DFT results

At the r2SCAN-D4/SMD//B3LYP-D4 with 12 explicit outer waters level, the complex formation equilibrium [Mn(H2O)6]³⁺ + C4H4O6²⁻ ⇄ [Mn(C4H4O6)(H2O)4]⁺ + 2 H2O in aqueous medium (ligand, in any protonation state: L-tartrate) (remark: the same calculation in ωB97M-V/SMD missed its lab check; the method's mean absolute error on like measurements is 2.9 log units) shows a log₁₀ K_bind (25 °C) of 11.2. At the PBE0-D3(BJ)/SMD//B3LYP-D4 with 12 explicit outer waters level, the formation of [Ce(CHO2)(H2O)7]²⁺ from [Ce(H2O)8]³⁺ and CHO2⁻ in aqueous solution with release of H2O (ligand, in any protonation state: formate) (remark: the same calculation in ωB97M-V/SMD missed its lab check; the method's mean absolute error on like measurements is 3.3 log units) shows a log₁₀ K_bind (25 °C) of 2.1.